{"formula": "ordered Ga₀.₅Al₀.₅As₀.₅P₀.₅", "sg": "Pmm2, No. 25", "case": "1 + 1 superlattice", "xc": "GGA-PBEsol", "average bond length from As to its 4 closest atoms [angstrom]": 2.438}